When tetragonal PtRh$_2$V$_3$ [P4/mmm, no. 123] is calculated with HSE12s, the calculated electronic band gap is 0.00 eV.
We ran DD-RSH-CAM on KScSe2 [P-3m1] and found that its calculated electronic band gap is 2.89 eV.
We ran DFT-HSE06 on orthorhombic MoPAs [Cmc2$_1$, no. 36] and found that its calculated electronic band gap is 0.00 eV.
We ran DFT-r2SCAN on orthorhombic Pd$_2$CaAsP$_3$ [Imm2, no. 44] (ε$_{biax}$ = +2.4% in the (001) plane, all other strains zero) and found that its calculated electronic band gap is 0.00 eV.